Calculated properties

C2/c SrAl4O7(100) on P-31m SrSb2O6(11-20)
functional: r2SCAN+rVV10 with HSE06 band edges
valence band step from SrSb2O6 to SrAl4O7: 1.11 eV
conduction band step from SrSb2O6 to SrAl4O7: 1.84 eV

hexagonal vanadium aluminum carbide (0001) contact to cubic NbRuSb(110)
functional: r2SCAN+rVV10 with HSE06 band edges
remark: this method failed a lab check: a barrier's change between two metals on one substrate
electron barrier height: 0.36 eV
hole barrier height: 0.64 eV

hexagonal Ti2AlC(0001) on 6H silicon carbide (0001)B
functional: r2SCAN+rVV10
smallest cross-interface atomic separation: 2.29 Å
interfacial dipole: -0.22 eV

a-SnO2 in contact with silicon
functional: r2SCAN meta-GGA
remark: a learned potential made the glass; this method failed its lab check
mass density of the insulator: 6.070 g/cc
optical dielectric constant of the insulator: 4.115

hafnium/silicon(110) metal-semiconductor junction
functional: r2SCAN meta-GGA
specific interfacial energy: -0.68 J m⁻²

tetragonal Cu2ZnGeTe4(001) on top of monoclinic gallium oxide (100)
functional: r2SCAN+rVV10 with HSE06 band edges
valence band step from Ga2O3 to Cu2ZnGeTe4: 3.19 eV
conduction band step from Ga2O3 to Cu2ZnGeTe4: -0.59 eV

cubic LaRh2(100) on tetragonal AlInP2(100) [zincblende (110)]
functional: r2SCAN+rVV10
smallest cross-interface atomic separation: 2.26 Å
interfacial dipole: -1.16 eV

largely disordered BeNb/a-HfSiO4 stack
functional: r2SCAN with HSE06 band edges
remark: a learned potential made the glass; doubtful
hole barrier height: 4.877 eV